Computed values

Compound  Symmetry  Method  Remark  Bulk modulus [GPa]  experiment
Fe6Co2Pt  Immm  EAM (force field)  -  207  -
Fe5Ir4  I4/mmm  MACE-MPA-0 (machine-learned potential)  not the ground state  196  -
La2PtPd2  Immm  DFT (PBEsol)  -  98  -
Mg2CdHgTe4  I-4  DFT (PBEsol)  -  39  -
Ti5Ni6Al  Immm  EAM (force field)  doubtful: it relaxed to a cell whose proportions differ from the given one's by over 8%  120  -
Zr3Ta3Ir2  R32  PET-OMat-S (machine-learned potential)  -  175  -
Bi2Sb2STe5  Cm  DFT-LDA  -  39  -
SiGe3C4  Amm2  PET-OMat-S (machine-learned potential)  -  162  -
Hf4Ta4GaSi3  P2  PET-OMat-S (machine-learned potential)  -  164  -
Hf2IrAl3  P63/mmc  PET-OMat-S (machine-learned potential)  -  147  -
Hf8Al3GaN4  R-3m  PET-OMat-S (machine-learned potential)  -  145  -
Hf4TaNb2C7  Cm  PET-MAD-S 1.6 (machine-learned potential)  -  245  -
Ti2NiAs  P21/m  DFT (PBEsol)  -  161  -
Rb2AuCuTe2  C2/m  DFT (PBEsol)  -  14  -
LaPt4Ni  P6/mmm  HSE06 hybrid DFT  -  187  -
Sc8BiSbTe6  Fmm2  DFT (PBEsol)  -  69  -
CaAs2  Pnma  DFT (PBEsol)  -  51  -
CdZn4S3Te2  Imm2  Stillinger-Weber (force field)  -  80  -
hafnium germanate  P-421m  MACE-MPA-0 (machine-learned potential)  -  187  HfGeO4 (I41/a): bulk modulus = 242 GPa
FeCo4Ni7  P-1  DFT (PBEsol)  -  232  -
InGa3Al2P6  Pmm2  MACE-MPA-0+D3(BJ) (machine-learned potential)  -  88  -
CsAgPbF6  P312  SevenNet-0 (machine-learned potential)  -  16  -
Sc2InSe  P63/mmc  DFT (PBEsol)  -  76  -
RbMgCrF6  P312  SevenNet-0 (machine-learned potential)  -  31  -
Sr4Mg3  I4/mmm  DFT-LDA  -  20  -
Ta2Nb3Au  Cmmm  SevenNet-l3i5 (machine-learned potential)  -  180  -
PbN3Br  Pnma  DFT (PBEsol)  -  32  -
Hf4ON4  I4/m  MACE-MPA-0 (machine-learned potential)  -  200  -
V4Au2CN  P-3m1  PET-OMat-S (machine-learned potential)  -  179  -
Cs2TaBr4I2  I4/mmm  r2SCAN meta-GGA  -  11  -
Sn4HfZr3S12  Pm  PET-OMAD-S (machine-learned potential)  -  30  -
Ag4Zn5  I4/mmm  PET-OMat-S (machine-learned potential)  -  85  -